Calculated properties

| Compound | System | Functional | Remark | Standard free energy change ΔG° at 25 °C [kJ mol⁻¹] |
|---|---|---|---|---|
| aqueous conversion of [TaO(C6H5O7)(OH)2]²⁻ (distorted octahedral, singlet, ligand bound by 1 alcohol O and 2 carboxyl O, protonated at carboxyl O) to [Ta(C6H5O7)(OH)4]²⁻ (octahedral, singlet, ligand bound by 1 alcohol O and 1 carboxyl O, protonated at carboxyl O) | balanced by liquid water; ligand, in any protonation state: citrate | ωB97M-V/SMD//B3LYP-D4 with no outer waters | not checked against measurements | 28.4 |
| the aqueous conversion of [Ga(C3H4N2)2(OH)(H2O)3]²⁺ (octahedral, singlet, ligand bound by 2 ring N, protonated at ring N ×2) to [Ga(C3H4N2)2(OH)(H2O)]²⁺ (tetrahedral, singlet, ligand bound by 2 ring N, protonated at ring N ×2) | balanced by liquid water; ligand, in any protonation state: imidazole | LC-ωPBE-D3(BJ)/SMD//B3LYP-D4 with no outer waters | not checked against measurements | -1.2 |
| aqueous conversion of [Ce(C2H6O7P2)(H2O)7]²⁺ (tricapped trigonal prismatic, singlet, ligand bound by 2 phosphoryl O, protonated at alcohol O and phosphoryl O ×2) to [Ce(C2H6O7P2)(H2O)6]²⁺ (square antiprismatic, singlet, ligand bound by 2 phosphoryl O, protonated at alcohol O and phosphoryl O ×2) | balanced by liquid water; ligand, in any protonation state: 1-hydroxyethane-1,1-diphosphonate | ωB97M-V/SMD//B3LYP-D4 with no outer waters | not checked against measurements | -11.8 |
| aqueous conversion of [Ce(C2H4NO2)3(H2O)3] (tricapped trigonal prismatic, doublet, ligand bound by 3 amine N and 3 carboxyl O) to [Ce(C2H4NO2)3(H2O)] (capped trigonal prismatic, doublet, ligand bound by 3 amine N and 3 carboxyl O) | balanced by liquid water; ligand, in any protonation state: glycinate | r2SCAN-D4/SMD//B3LYP-D4 with no outer waters | not checked against measurements; Ce's f orbital was held fixed, which can move it by several kJ/mol | 11.8 |
| aqueous conversion of [Zr(C7H5O3)(OH)3(H2O)2] (distorted octahedral, singlet, ligand bound by 1 carboxyl O, protonated at phenolic O) to [Zr(C7H5O3)(OH)3(H2O)] (octahedral, singlet, ligand bound by 1 carboxyl O and 1 phenolic O, protonated at carboxyl O) | balanced by liquid water; ligand, in any protonation state: salicylate | ωB97M-V/SMD//B3LYP-D4 with no outer waters | not checked against measurements | 6.3 |
| aqueous conversion of [Co(C6H18N4)(H2O)2]²⁺ (octahedral, quartet, ligand bound by 4 amine N) to [Co(C6H18N4)(H2O)]²⁺ (square pyramidal, doublet, ligand bound by 4 amine N) | balanced by liquid water; ligand, in any protonation state: triethylenetetramine | ωB97M-V/SMD//B3LYP-D4 with 12 explicit outer waters and a learned potential's vibrations | not checked against measurements; unsure by about 10 kJ/mol | 30.0 |
| aqueous conversion of [Cu(C6H15NO3)(H2O)]²⁺ (trigonal bipyramidal, doublet, ligand bound by 3 alcohol OH and 1 amine N, protonated at coordinated alcohol O ×3) to [Cu(C6H15NO3)(H2O)2]²⁺ (octahedral, doublet, ligand bound by 3 alcohol OH and 1 amine N, protonated at coordinated alcohol O ×3) | balanced by liquid water; ligand, in any protonation state: triethanolamine | LC-ωPBE-D3(BJ)/SMD//B3LYP-D4 with no outer waters | not checked against measurements; a structure keeps a stray imaginary mode | 7.1 |
| aqueous conversion of [Ga(C7H6N2)(OH)(H2O)4]²⁺ (octahedral, singlet, ligand bound by 1 ring N, protonated at ring N) to [Ga(C7H6N2)(OH)(H2O)3]²⁺ (trigonal bipyramidal, singlet, ligand bound by 1 ring N, protonated at ring N) | balanced by liquid water; ligand, in any protonation state: benzimidazole | ωB97M-V/SMD//B3LYP-D4 with no outer waters | not checked against measurements | 10.4 |
| aqueous conversion of [Sn(SO4)2]²⁻ (distorted pyramidal, with the ion at the apex, singlet, ligand bound by 4 sulfuryl O) to [Sn(SO4)2(H2O)]²⁻ (seesaw, singlet, ligand bound by 3 sulfuryl O) | balanced by liquid water; ligand, in any protonation state: sulfate | ωB97M-V/SMD//B3LYP-D4 with no outer waters | not checked against measurements | 2.6 |
| aqueous conversion of [Mo(C4H4O6)(H2O)3]⁺ (octahedral, quartet, ligand bound by 1 alcohol OH and 2 carboxyl O, protonated at alcohol O and coordinated alcohol O) to [Mo(C4H5O6)(OH)(H2O)4]⁺ (octahedral, quartet, ligand bound by 1 carboxyl O, protonated at alcohol O ×2 and carboxyl O) | balanced by liquid water; ligand, in any protonation state: L-tartrate | ωB97M-V/SMD//B3LYP-D4 with no outer waters | not checked against measurements | 29.6 |
| aqueous conversion of [Cd(C6H4O2)2(H2O)2]²⁻ (octahedral, singlet, ligand bound by 4 phenolic O) to [Cd(C6H4O2)2]²⁻ (tetrahedral, singlet, ligand bound by 4 phenolic O) | balanced by liquid water; ligand, in any protonation state: catecholate | ωB97M-V/SMD//B3LYP-D4 with 12 explicit outer waters and a learned potential's vibrations | not checked against measurements; unsure by about 10 kJ/mol | 16.0 |
| the aqueous conversion of [WO(C2H4NO2)(OH)2(H2O)] (distorted octahedral, doublet, ligand bound by 1 amine N and 1 carboxyl O) to [WO(C2H4NO2)(OH)2] (square pyramidal, doublet, ligand bound by 1 amine N and 1 carboxyl O) | balanced by liquid water; ligand, in any protonation state: glycinate | PBE0-D3(BJ)/SMD//B3LYP-D4 with no outer waters | not checked against measurements | -9.1 |
| the aqueous conversion of [MoO3(HPO4)]²⁻ (tetrahedral, singlet, ligand bound by 1 phosphoryl O, protonated at phosphoryl O) to [MoO2(PO4)(OH)(H2O)]²⁻ (octahedral, singlet, ligand bound by 2 phosphoryl O) | balanced by liquid water; ligand, in any protonation state: phosphate | LC-ωPBE-D3(BJ)/SMD//B3LYP-D4 with no outer waters | not checked against measurements | 17.6 |
| aqueous conversion of [Zr(H3SiO4)2(OH)3(H2O)]⁻ (distorted octahedral, singlet, ligand bound by 2 O, protonated at O ×6) to [Zr(H3SiO4)2(OH)3(H2O)]⁻ (octahedral, singlet, ligand bound by 2 O, protonated at O ×6) | ligand, in any protonation state: silicate | LC-ωPBE-D3(BJ)/SMD//B3LYP-D4 with no outer waters | not checked against measurements | -8.8 |
| aqueous conversion of [Bi(C3H4N2)2(H2O)6]³⁺ (dodecahedral, singlet, ligand bound by 2 ring N, protonated at ring N ×2) to [Bi(C3H4N2)2(H2O)5]³⁺ (pentagonal bipyramidal, singlet, ligand bound by 2 ring N, protonated at ring N ×2) | balanced by liquid water; ligand, in any protonation state: imidazole | PBE0-D3(BJ)/SMD//B3LYP-D4 with no outer waters | not checked against measurements | -4.9 |
| aqueous conversion of [Ga(C8H4O4)(H2O)4]⁺ (octahedral, singlet, ligand bound by 2 carboxyl O) to [Ga(C8H5O4)(OH)(H2O)4]⁺ (octahedral, singlet, ligand bound by 1 carboxyl O, protonated at carboxyl O) | balanced by liquid water; ligand, in any protonation state: phthalate | r2SCAN-D4/SMD//B3LYP-D4 with no outer waters | not checked against measurements | 0.1 |
| aqueous conversion of [ReO3(C6H5O2)(H2O)] (distorted octahedral, singlet, ligand bound by 1 phenolic O and 1 phenolic OH, protonated at coordinated phenolic O) to [ReO2(C6H4O2)(OH)(H2O)] (octahedral, singlet, ligand bound by 2 phenolic O) | balanced by liquid water; ligand, in any protonation state: catecholate | LC-ωPBE-D3(BJ)/SMD//B3LYP-D4 with no outer waters | not checked against measurements | 8.5 |
| aqueous conversion of [Ca(C6H6O7)(H2O)5] (dodecahedral, singlet, ligand bound by 1 alcohol OH and 2 carboxyl O, protonated at carboxyl O and coordinated alcohol O) to [Ca(C6H6O7)(H2O)7] (dodecahedral, singlet, ligand bound by 1 carboxyl O, protonated at alcohol O and carboxyl O) | balanced by liquid water; ligand, in any protonation state: citrate | ωB97M-V/SMD//B3LYP-D4 with 12 explicit outer waters and a learned potential's vibrations | not checked against measurements; unsure by about 10 kJ/mol | 26.0 |
| the aqueous conversion of [In(C3H4N2)2(OH)(H2O)3]²⁺ (octahedral, singlet, ligand bound by 2 ring N, protonated at ring N ×2) to [In(C3H4N2)2(OH)(H2O)2]²⁺ (trigonal bipyramidal, singlet, ligand bound by 2 ring N, protonated at ring N ×2) | balanced by liquid water; ligand, in any protonation state: pyrazole | ωB97M-V/SMD//B3LYP-D4 with no outer waters | not checked against measurements | 22.5 |
| aqueous conversion of [CuI2(H2O)3] (square pyramidal, doublet) to [CuI2(H2O)4] (octahedral, doublet) | balanced with H2O(l) | LC-ωPBE-D3(BJ)/SMD//B3LYP-D4 with no outer waters | not checked against measurements | 14.9 |
| the aqueous conversion of [WO2(C2H4O2)(OH)(H2O)]⁻ (distorted octahedral, singlet, ligand bound by 2 alcohol O) to [WO2(C2H4O2)(OH)]⁻ (trigonal bipyramidal, singlet, ligand bound by 2 alcohol O) | balanced by liquid water; ligand, in any protonation state: ethylene glycol | ωB97M-V/SMD//B3LYP-D4 with no outer waters | not checked against measurements | -9.9 |
| the aqueous conversion of [Fe(C2H4NO2)2(H2O)2] (octahedral, quintet, ligand bound by 2 amine N and 2 carboxyl O) to [Fe(C2H4NO2)2(H2O)3] (octahedral, quintet, ligand bound by 2 amine N and 1 carboxyl O) | balanced by liquid water; ligand, in any protonation state: glycinate | PBE0-D3(BJ)/SMD//B3LYP-D4 with no outer waters | not checked against measurements | 24.5 |
| aqueous conversion of [Sc(SO4)(OH)(H2O)5] (pentagonal bipyramidal, singlet, ligand bound by 1 sulfuryl O) to [Sc(SO4)(OH)(H2O)3] (octahedral, singlet, ligand bound by 2 sulfuryl O) | balanced by liquid water; ligand, in any protonation state: sulfate | PBE0-D3(BJ)/SMD//B3LYP-D4 with no outer waters | not checked against measurements | -14.0 |
| aqueous conversion of [Cu(NH3)3(H2O)3]³⁺ (octahedral, singlet) to [Cu(NH3)3(H2O)2]³⁺ (square pyramidal, singlet) | balanced with H2O(l) | r2SCAN-D4/SMD//B3LYP-D4 with no outer waters | not checked against measurements | 7.8 |